According to r2SCAN meta-GGA, the (100) surface of Na23Sb7S31 (C2) has a surface energy γ of 0.3 J m-2.